Simulation summary

Calculations on YHf3N5 [Cm] with r²SCAN yield a V/N of 13.5 Å³ per atom.

With r2SCAN+rVV10, we obtain for ZnIn$_2$SnN$_4$ [I$\bar{4}$] an incompressibility of 149 GPa.

Calculations on RbScTeSe [R3m] with HSE06 yield a theoretical lowest direct bandgap of 2.39 eV and a theoretical E$_{gap}$ with SO coupling of 1.39 eV.

With r2SCAN+rVV10, we obtain for LiHg2InS4 [I-4] a mass density of 5.67 g/cm³, a decomposition energy ΔE$_d$ (compound minus competing phases) of 23 meV/atom and an E$_{coh}$ of 2.92 eV atom⁻¹.

Calculations on Y2Be2FeSi2O10 [P21/c] with HSE06 yield a formation enthalpy of -3.07 eV atom⁻¹.

Calculations on La$_4$Ni$_3$O$_8$ [I4/mmm] with r2SCAN+U yield a formation enthalpy of -2.72 eV atom⁻¹.

With r2SCAN+rVV10, we obtain for a (0001)-oriented surface of IrSiSe$_3$ [R$\bar{3}$] an ionization energy of 5.42 eV.

Calculations on TlLaO$_2$ [R$\bar{3}$m] with r2SCAN+rVV10 yield a V/N of 19.0 Å³ per atom.